When the reaction O-H* + Ti(NMe2)4 → O-Ti(NMe2)3* + HNMe2 (Ti(NMe2)4 = tetrakis(dimethylamido)titanium) on disordered RuO2 adlayer on Ru(0001) with surface OH coverage of 3.8 per nm² (model of native RuOx on Ru) (simulation cell cross-section 1.57 nm²) is calculated with optB88-vdW//r²SCAN+rVV10 (remark: not checked against measurements; its electronic state is in doubt; one patch of a glass that a learned potential made), the adsorbed-product state energy with respect to the isolated reactants is -3.39 eV, the reaction energy from the separated reactants to the separated products is -2.37 eV and the energy cost of desorbing the volatile by-product is 1.02 eV.

When the reaction O-H* + MoF6 → O-MoF5* + HF (with that O pulled off the surface in the product's settled form) on hydroxylated wz-ZnO(0001) slab with a bridging OH surface density of 5.6 nm⁻² (simulation cell cross-section 1.08 nm²) is calculated with r²SCAN+rVV10 (remark: not checked against measurements; the polar slab has an unscreened field), the adsorbed-product state energy with respect to the isolated reactants is -2.62 eV, the reaction energy from the separated reactants to the separated products is -2.01 eV, the net reaction energy with reactants and products at infinite separation and the surface annealed is -2.25 eV and the energy cost of desorbing the volatile by-product is 0.61 eV.

We ran optB88-vdW//r²SCAN+rVV10 on the reaction [C4H12NSi]* + RuCpEt(CO)2 → [C4H12NSi]Ru(C5H5)Et(CO)* + CO (RuCpEt(CO)2 = dicarbonyl(cyclopentadienyl)(ethyl)ruthenium) at a full inhibitor layer of bis(dimethylamino)dimethylsilane (bound by SiMe2(NMe2)2 + H* → SiC4H12N* + C2H7N; 2.1 per nm²) on a-SiO2 slab with 4.1 surface OH per nm² (simulation cell cross-section 1.45 nm²) (remark: not checked against measurements; one patch of a glass that a learned potential made; the slab has a lower form) and found that its adsorbed-product state energy with respect to the isolated reactants is 0.71 eV and its reaction energy from the separated reactants to the separated products is 0.96 eV.

When the reaction MoF6 → MoF5* + F* on bare ruthenium(10-10) (simulation cell cross-section 0.92 nm²) is calculated with RPBE//r²SCAN+rVV10 (remark: not checked against measurements; its electronic state is in doubt; r2SCAN+rVV10's magnetism here may be an artefact), the reaction energy from the separated reactants to the adsorbed products, with the surface annealed is -1.77 eV.

When the reaction HfCpCl3 → Hf(C5H5)Cl2* + Cl* (HfCpCl3 = trichloro(cyclopentadienyl)hafnium) on uncovered cubic TaN(100) in a distorted form (simulation cell cross-section 1.54 nm²) is calculated with optB88-vdW//r²SCAN+rVV10 (remark: not checked against measurements; a structure isn't fully relaxed; its electronic state is in doubt; the ideal slab's distortion is peculiar to this cell), the reaction energy from the separated reactants to the adsorbed products, with the surface annealed is -3.07 eV.

When the reaction RuCpEt(CO)2 → C9H9O2Ru* + H* (by C-H scission; RuCpEt(CO)2 = dicarbonyl(cyclopentadienyl)(ethyl)ruthenium) on wz-CoO(0001) with 5.7 bridging OH nm⁻², as a model of the native oxide on cobalt (simulation cell cross-section 1.40 nm²) is calculated with HSE06-D3(BJ)//r²SCAN+rVV10 (remark: not checked against measurements), the adsorbed-product state energy with respect to the isolated reactants is -0.60 eV.

When the reaction CoCp(CO)2 → Co(C5H5)(CO)* + CO (CoCp(CO)2 = dicarbonyl(cyclopentadienyl)cobalt) on amorphous HfO2 with 6.7 OH per nm² (1.19 nm² cell) is calculated with ωB97M-V//r²SCAN+rVV10 (remark: not checked against measurements; one patch of a glass that a learned potential made; other bonds change too), the adsorbed-product state energy with respect to the isolated reactants is -0.31 eV, the reaction energy from the separated reactants to the separated products is -0.05 eV and the energy cost of desorbing the volatile by-product is 0.26 eV.

We ran HSE06-D3(BJ)//r²SCAN+rVV10 on the reaction [C2H4S2]H* + Hf(NMe2)4 → [C2H4S2]Hf(NMe2)3* + HNMe2 (Hf(NMe2)4 = tetrakis(dimethylamido)hafnium) at a full inhibitor layer of 1,2-ethanedithiol (bound by ethanedithiol + NH2* → C2H5S2* + NH3; 3.4 per nm²) on amorphous Si3N4 with 4.3 NH2 and 4.3 NH per nm² (1.16 nm² cell) (remark: not checked against measurements; its edge-sharing tetrahedra may be unusually reactive; one patch of a glass that a learned potential made; the reference layer relaxed to a lower form; the slab has a lower form) and found that its adsorbed-product state energy with respect to the isolated reactants is -1.94 eV and its reaction energy from the separated reactants to the separated products is -1.21 eV.